When CdSiN2 (space group Pna21) is calculated with Boltzmann equation in the hybrid HSE06, the share of the lattice thermal conductivity that is tunnelling between modes in HSE06 at 300 K is 0.94 %, the ratio of the best direction's lattice thermal conductivity to the worst's at 300 K by the Boltzmann equation in HSE06 is 1.19, the lattice thermal conductivity in its worst direction at 300 K by the Boltzmann equation in HSE06 is 25.27 W/(m K), the mean width of the phonons, as a share of their frequency, in HSE06 at 300 K is 0.8 % and the mean lattice thermal conductivity at 300 K by the Boltzmann equation in HSE06 is 27.83 W/(m K).

We ran Boltzmann equation in the hybrid HSE06 on ZrSi2O6 (space group C2/c) and found that its share of the lattice thermal conductivity that is tunnelling between modes in HSE06 at 300 K is 3.36 %, its ratio of the best direction's lattice thermal conductivity to the worst's at 300 K by the Boltzmann equation in HSE06 is 1.59, its lattice thermal conductivity in its worst direction at 300 K by the Boltzmann equation in HSE06 is 8.15 W/(m K), its mean width of the phonons, as a share of their frequency, in HSE06 at 300 K is 1.2 % and its mean lattice thermal conductivity at 300 K by the Boltzmann equation in HSE06 is 10.01 W/(m K).

When MgInF5 (space group C2/c) is calculated with Boltzmann equation in the hybrid HSE06, the share of the lattice thermal conductivity that is tunnelling between modes in HSE06 at 300 K is 21.52 %, the ratio of the best direction's lattice thermal conductivity to the worst's at 300 K by the Boltzmann equation in HSE06 is 2.04, the lattice thermal conductivity in its worst direction at 300 K by the Boltzmann equation in HSE06 is 2.04 W/(m K), the mean width of the phonons, as a share of their frequency, in HSE06 at 300 K is 5.1 % and the mean lattice thermal conductivity at 300 K by the Boltzmann equation in HSE06 is 2.88 W/(m K).

We ran Boltzmann equation in the hybrid HSE06 on CrVO4-type titanium(III) orthophosphate (space group Cmcm) and found that its share of the lattice thermal conductivity that is tunnelling between modes in HSE06 at 300 K is 2.01 % and its mean width of the phonons, as a share of their frequency, in HSE06 at 300 K is 1.2 %.

When CuZn2(AsO4)2 (space group P-1) is calculated with Boltzmann equation in the hybrid HSE06, the share of the lattice thermal conductivity that is tunnelling between modes in HSE06 at 300 K is 5.26 % and the mean width of the phonons, as a share of their frequency, in HSE06 at 300 K is 2.0 %.

When Mg2AsN3 (space group Cmc21) is calculated with Boltzmann equation in the hybrid HSE06, the share of the lattice thermal conductivity that is tunnelling between modes in HSE06 at 300 K is 0.64 %, the ratio of the best direction's lattice thermal conductivity to the worst's at 300 K by the Boltzmann equation in HSE06 is 1.26, the lattice thermal conductivity in its worst direction at 300 K by the Boltzmann equation in HSE06 is 40.41 W/(m K), the mean width of the phonons, as a share of their frequency, in HSE06 at 300 K is 0.6 % and the mean lattice thermal conductivity at 300 K by the Boltzmann equation in HSE06 is 44.51 W/(m K).

When GdMn3V4O12 (space group Im-3) is calculated with Boltzmann equation in the hybrid HSE06, the share of the lattice thermal conductivity that is tunnelling between modes in HSE06 at 300 K is 18.15 % and the mean width of the phonons, as a share of their frequency, in HSE06 at 300 K is 2.4 %.

When Mg2CdO3 (space group P-3m1) is calculated with Boltzmann equation in the hybrid HSE06, the share of the lattice thermal conductivity that is tunnelling between modes in HSE06 at 300 K is 4.30 %, the ratio of the best direction's lattice thermal conductivity to the worst's at 300 K by the Boltzmann equation in HSE06 is 1.50, the lattice thermal conductivity in its worst direction at 300 K by the Boltzmann equation in HSE06 is 7.20 W/(m K), the mean width of the phonons, as a share of their frequency, in HSE06 at 300 K is 2.1 % and the mean lattice thermal conductivity at 300 K by the Boltzmann equation in HSE06 is 9.59 W/(m K).

When Ba3(BO3)P (space group P63/mmc) is calculated with Boltzmann equation in the hybrid HSE06, the share of the lattice thermal conductivity that is tunnelling between modes in HSE06 at 300 K is 10.71 %, the ratio of the best direction's lattice thermal conductivity to the worst's at 300 K by the Boltzmann equation in HSE06 is 1.15, the lattice thermal conductivity in its worst direction at 300 K by the Boltzmann equation in HSE06 is 1.38 W/(m K), the mean width of the phonons, as a share of their frequency, in HSE06 at 300 K is 4.8 % and the mean lattice thermal conductivity at 300 K by the Boltzmann equation in HSE06 is 1.51 W/(m K).

When CsNiFeF6 (space group Imma) is calculated with Boltzmann equation in the hybrid HSE06, the share of the lattice thermal conductivity that is tunnelling between modes in HSE06 at 300 K is 37.94 % and the mean width of the phonons, as a share of their frequency, in HSE06 at 300 K is 5.2 %.

When AgIn2AsS2 (space group I-4m2) is calculated with Boltzmann equation in the hybrid HSE06, the share of the lattice thermal conductivity that is tunnelling between modes in HSE06 at 300 K is 2.96 %, the ratio of the best direction's lattice thermal conductivity to the worst's at 300 K by the Boltzmann equation in HSE06 is 2.05, the lattice thermal conductivity in its worst direction at 300 K by the Boltzmann equation in HSE06 is 1.58 W/(m K), the mean width of the phonons, as a share of their frequency, in HSE06 at 300 K is 2.4 % and the mean lattice thermal conductivity at 300 K by the Boltzmann equation in HSE06 is 2.68 W/(m K).

When CuCd2(PO4)2 (space group P-1) is calculated with Boltzmann equation in the hybrid HSE06, the share of the lattice thermal conductivity that is tunnelling between modes in HSE06 at 300 K is 5.78 % and the mean width of the phonons, as a share of their frequency, in HSE06 at 300 K is 2.4 %.

When LaAgTe2 (space group P3m1) is calculated with Boltzmann equation in the hybrid HSE06, the share of the lattice thermal conductivity that is tunnelling between modes in HSE06 at 300 K is 6.18 %, the ratio of the best direction's lattice thermal conductivity to the worst's at 300 K by the Boltzmann equation in HSE06 is 1.77, the lattice thermal conductivity in its worst direction at 300 K by the Boltzmann equation in HSE06 is 0.89 W/(m K), the mean width of the phonons, as a share of their frequency, in HSE06 at 300 K is 4.4 % and the mean lattice thermal conductivity at 300 K by the Boltzmann equation in HSE06 is 1.35 W/(m K).

When In4SnO8 (space group C2/m) is calculated with Boltzmann equation in the hybrid HSE06, the share of the lattice thermal conductivity that is tunnelling between modes in HSE06 at 300 K is 2.87 %, the ratio of the best direction's lattice thermal conductivity to the worst's at 300 K by the Boltzmann equation in HSE06 is 3.00, the lattice thermal conductivity in its worst direction at 300 K by the Boltzmann equation in HSE06 is 5.10 W/(m K), the mean width of the phonons, as a share of their frequency, in HSE06 at 300 K is 1.6 % and the mean lattice thermal conductivity at 300 K by the Boltzmann equation in HSE06 is 9.08 W/(m K).

When alpha-gallia is calculated with Boltzmann equation in the hybrid HSE06, the share of the lattice thermal conductivity that is tunnelling between modes in HSE06 at 300 K is 3.83 %, the ratio of the best direction's lattice thermal conductivity to the worst's at 300 K by the Boltzmann equation in HSE06 is 1.19, the lattice thermal conductivity in its worst direction at 300 K by the Boltzmann equation in HSE06 is 13.55 W/(m K), the mean width of the phonons, as a share of their frequency, in HSE06 at 300 K is 2.1 % and the mean lattice thermal conductivity at 300 K by the Boltzmann equation in HSE06 is 14.43 W/(m K). In experiments on Ga2O3 (β, C2/m), the thermal conductivity is 0.2 W/(cm K).

We ran Boltzmann equation in the hybrid HSE06 on NaTlNiF6 (space group P-31c) and found that its share of the lattice thermal conductivity that is tunnelling between modes in HSE06 at 300 K is 18.2 % and its mean width of the phonons, as a share of their frequency, in HSE06 at 300 K is 4.7 %.